{"compound": "Cr-Rh-Pt compound CrRhPt2", "space_group": "I4/mmm", "method": "r²SCAN", "volume-normalised absorption cross-section of a small spherical particle in water over 400–700 nm [μm²/μm³]": 11, "volume-normalised absorption cross-section of a small spherical particle in water over 700–1350 nm [μm²/μm³]": 2.8}